[r²SCAN] GaInO4Zn (P2/m), Pt_i center, cation-ordered structure, lowest-energy configuration along the migration path (remark: a rival form or path lies close; not checked against measurements): relaxation volume ΔV_rel of the +2 charge state, Fermi energy at the valence band edge = 25.2 Å³, Ω_rel for q = +2 with EF at the conduction-band minimum = 31.6 Å³
[rev-vdW-DF2] the reaction cyclo[CH(SiI3)CHCHCHCH]* → (Cp)* + SiI3* on Si-terminated C54-TiSi2(111) (remark: this method missed its lab check; a lower path, on which other bonds change too, may exist): activation barrier relative to the adsorbed reactant = 0.80 eV, saddle-point energy with respect to the gaseous reactant = -0.18 eV
[DD-PBE0] V_O in a-In-Ga-Zn-O (In:Ga:Zn = 3:2:1), 174-atom supercell, sample 7 (remark: a learned potential made the glass; not checked against measurements): CTL (+2/0) depth from the CBM, most stable site at each charge = 0.19 eV
[r2SCAN with spin–orbit coupling] CaCu5-type Cu5La (P6/mmm) (remark: not checked against measurements; the phonons aren't converged): electron-phonon mass enhancement parameter λ = 0.514, transport e-ph coupling strength in the a direction, λtr,a = 0.503, λtr along the c axis = 0.596, logarithmic mean phonon energy, ω_log = 10.8 meV
[transition-state theory on optB88-vdW//r2SCAN+rVV10] model SiOCH: methylated a-SiO2, 2.8 Si-CH3 nm⁻², 1.4 OH nm⁻², reaction [C4H10O3Si]H* + Ru(EtCp)2 → [C4H10O3Si]Ru(EtCp)* + EtCpH (Ru(EtCp)2 = bis(ethylcyclopentadienyl)ruthenium) at a full inhibitor layer of butyltrihydroxysilane (bound by Si(nBu)(OH)3 → SiC4H11O3* + H*; 2.8 per nm²), less one molecule per cell,, 10 Pa gas pressure, 1.45 nm² cell (remark: not checked against measurements; an unconfirmed saddle; one patch of a glass that a learned potential made; the slab may have a lower form; with estimated vibrations): activation energy for reaction out of the adsorbed state from the Arrhenius equation at 250 °C = 1.52 eV, log10(k/s⁻¹) from the adsorbed state at 250 °C = -1.8, log10 of the reverse rate constant in s⁻¹ at 250 °C = 9.4, log10 of the probability of reaction per gas-surface collision at 250 °C = -13.5
[PBEsol (partly with r2SCAN force constants) + T-matrix and Boltzmann transport] rutile GeO2 (P42/mnm), N on O's site, neutral, 1 unpaired electron, 1e20 defects/cm³ (remark: the same calculation in r2SCAN missed its lab check; leaves out scattering by the defect's spin or reorientation): lattice thermal conductivity perpendicular to the c axis at 300 K = 35.9 W m-1 K-1, c-axis lattice thermal conductivity κL at 300 K = 58.3 W m-1 K-1
[HSE06] diamond-cubic Ge (Fd-3m), Mn on Ge's site, in its lowest form at each charge: relaxation volume ΔV_rel of the -1 charge state, Fermi energy at the valence band edge = 6.7 Å³, Ω_rel for q = -1 with EF at the conduction-band minimum = -1.4 Å³, sensitivity of the defect formation energy to biaxial tensile strain in the (001) plane, charge state -1, electron chemical potential at the VBM = -39 meV/%, rate of change of the formation energy with uniaxial-stress tensile strain along [110], q = -1, Fermi energy at the valence band edge, lowest value over orientations = -46 meV/%, max. dE_f/dε over orientations (uniaxial stress ∥ [110], tensile ε > 0, q = -1, EF = E_VBM) = 8 meV/%
[PBE0-D3(BJ)/SMD//B3LYP-D4] aqueous-phase Si–Cl scission of Si(OH)3-Cl by the HF2⁻ ion, 3 additional explicit H₂O, etchant at 1 mol L⁻¹, associative reaction path (remark: this method missed its lab check; the change with temperature is unreliable): log10(k_Eyring/s⁻¹) per bond at 80 °C with 1 mol/L etchant = 6.2
[ωB97M(2)//PBE0-D3(BJ)] gas-phase reaction Ti(iBu)Cl3 → TiHCl3 + Me2C=CH2 (remark: not checked against measurements; the saddle lies below the separated products): single-step enthalpy barrier at 298 K = 112.5 kJ/mol
[HSE06-D3//r2SCAN+rVV10] HF on fluorinated bixbyite In2O3(111) (3.4 bridging F/nm²), coverage 0.56 per nm², reacted: split into F (on In) and H (on O), 1 F-H bond opened (remark: not checked against measurements; other products may be lower): reactive adsorption energy from the gas (negative if exothermic) = -1.10 eV
[r2SCAN with spin–orbit coupling + Boltzmann transport with a constant mean free path] Heusler YPd2Pb (Fm-3m), r2SCAN structure (remark: not checked against measurements; the lattice has imaginary phonons at 295 K in one or more functionals): orbital MR (B ⊥ I, Bλ = 100 T nm, three-axis average) = 1.4 %, orbital MR (B ⊥ I, Bλ = 1000 T nm, three-axis average) = 43 %, orbital LMR at B × MFP = 100 T nm (mean of three axes) = 1.2 %, orbital LMR at B × MFP = 1000 T nm (mean of three axes) = 28 %
[RPBE on rescaled r2SCAN geometries] one oxygen atom introduced into the amorphous TiSi structure, in one cell, at the highest saddle of the easiest endless path, with nearby atoms Si 1.69, Ti 2.00, Ti 2.06 Å away, without zero-point energy (remark: not checked against measurements; for H in metallic glasses such barriers are mostly above the measured ones; a learned potential made the glass): activation energy Qp for permeation from gaseous triplet O2 on a per-atom basis = -1.63 eV
[r2SCAN+rVV10] 8-cation-layer unsupported (100) slab of anatase TiO2 (space group I41/amd), 2×1 surface unit cell, area 72 Å², HCl adsorbed on both sides, 4 on each (remark: not checked against measurements): layer-resolved ECoN averaged over both slab faces, cation layer 1 from the surface = 5.6, layer-resolved ECoN averaged over both slab faces, cation layer 2 from the surface = 5.8, layer-resolved ECoN averaged over both slab faces, cation layer 3 from the surface = 5.9, layer-resolved ECoN averaged over both slab faces, cation layer 4 from the surface = 5.9
[DD-PBE0 on HSE06 geometries] 4H-CSi (P6_3mc), C_Si-V_Si pair, 4H polytype, charge -1, spin 3/2, on the hexagonal site of Si and the quasi-cubic site of Si, about Cs symmetry, nucleus: C with 3 Si at 1.82 to 1.84 Å, 3.41 Å from the atom with the most spin, mean of 2 alike: isotropic ¹³C hyperfine coupling constant = 39.0 MHz, dipolar part of the ¹³C hyperfine interaction, (A∥ − A_iso)/2 = 16.0 MHz, integrated spin magnetization in the atom's Voronoi volume = 0.552 electrons
[GGA-PBEsol] WC (P-6m2), randomly placed C vacancies, 5.9 per 100 lattice sites, or 12% of the C sites: rms displacement u_rms of atoms from their lattice sites = 0.03 Å, largest principal strain against the perfect crystal at equal volume (in any cell, uncertain by up to 2 points) = 0.6 %
[GGA-PBEsol] 6-atom Cu cluster on the Ag(111) surface, unreacted with the surface (remark: the same calculation in r2SCAN+rVV10 missed its lab check): energy of the heaped or upright form less the flat-lying form = 0.12 eV
[r2SCAN+rVV10//rev-vdW-DF2] the reaction Ru(PhEt)(chd)* + O* → Ru(chd)* + cyclo[C(CH2CH3)CH(O)CHCHCHCH]* on Ru(10-15), PhEt: ethylbenzene, chd: 1,3-cyclohexadiene (remark: the same calculation in rev-vdW-DF2 missed its lab check; a bond is so stretched that an adsorbate may be little more than its pieces; the saddle is only one stage's, and another may be higher; the barrier may be far too high, as the path may not begin at the reactant's lowest pose; the path may not begin at the reactant's pose; DFT didn't follow the whole path): barrier height from the separately adsorbed reactants = 2.90 eV
[r2SCAN+rVV10//rev-vdW-DF2] H abstraction from adsorbed cyclopentadiene by the Rh(111) surface to form Cp(ads) and H(ads) (remark: not checked against measurements; the slab's lower magnetic state isn't used): ΔrE for separately adsorbed species = -0.73 eV
[LC-ωPBE-D3(BJ)/SMD//B3LYP-D4] F⁻-induced Si–Ge bond scission in the SiGe model cluster SiH2(GeH3)-GeH3 in water, 3 additional explicit H₂O, etchant at 1 mol L⁻¹, associative reaction path (remark: this method missed its lab check): free energy of the product complex with respect to the isolated reactants at 25 °C = -4.7 kJ/mol
[transition-state theory on HSE06-D3(BJ)//r2SCAN+rVV10] OH-terminated amorphous Ta2O5 (4.7 OH nm⁻²), reaction O-H* + Ru(tmm)(CO)3 → O-Ru(CO)3(tmm·H)* (Ru(tmm)(CO)3 = tricarbonyl(trimethylenemethane)ruthenium), 10 Pa gas pressure, 1.27 nm² cell (remark: r2SCAN+rVV10 missed its lab check on sticking probabilities; a lower path may exist; one patch of a glass that a learned potential made; the product can fall back, so it assumes a further step that takes 1 s; the slab has a lower form): log10 of the site-normalised net rate (s⁻¹) at 150 °C, parallel reactions not considered = -3.9, log10 of the site-normalised net rate (s⁻¹) at 250 °C, parallel reactions not considered = -5.9, log10 of the site-normalised net rate (s⁻¹) at 350 °C, parallel reactions not considered = -7.2, log10 of the site-normalised net rate (s⁻¹) at 450 °C, parallel reactions not considered = -8.2
[transition-state theory on r2SCAN+rVV10] bare W(110), reaction Ta(NMe2)5 → Ta(NMe2)4* + NMe2* (Ta(NMe2)5 = pentakis(dimethylamido)tantalum) at a full inhibitor layer of acetylacetone (enol) (bound by Hacac → C5H7O2* + ½ H2; 2.7 per nm²), 1.48 nm² cell, gas at 10 Pa (remark: not checked against measurements; from a constrained structure, not a true saddle; the final products' energy is unknown; with estimated vibrations): log10 of the site-normalised net rate (s⁻¹) at 150 °C, parallel reactions not considered = -56.1, log10 of the site-normalised net rate (s⁻¹) at 250 °C, parallel reactions not considered = -46.6, log10 of the site-normalised net rate (s⁻¹) at 350 °C, parallel reactions not considered = -40.1
[optB88-vdW//r2SCAN+rVV10] bare Cu(111) surface, tetrakis(tert-butoxo)hafnium adsorbed on a full inhibitor layer of 3-hexyne (bound by hexyne → C6H9* + ½ H2; 2.7 per nm²), simulation cell cross-section 1.48 nm² (remark: not checked against measurements; the inhibitors move aside, over an unknown barrier): molecular adsorption energy (negative if bound) = -1.38 eV
[DD-PBE0 on HSE06 geometries] monoclinic O2Zr (P2_1/c), N_i center, charge +2, spin 1/2, about C1 symmetry, nucleus: Zr with 7 O at 2.02 to 2.26 Å and 1 N at 2.61 Å, 2.61 Å from the atom with the most spin: ⁹¹Zr nuclear quadrupole coupling constant (NQCC) = 40.1 MHz, integrated spin magnetization in the atom's Voronoi volume = 0.001 electrons
[r2SCAN-D4/SMD//B3LYP-D4 with no outer waters and a literature proton hydration energy] aqueous half-reaction [Fe(CN)3(H2O)3] + e⁻ ⇌ [Fe(CN)3(H2O)3]⁻, ligand, in any protonation state: cyanide (remark: the same calculation in ωB97M-V/SMD missed its lab check; the method's mean absolute error on like measurements is 0.26 V; a species may have a lower form): standard redox potential (vs. SHE) = -0.15 V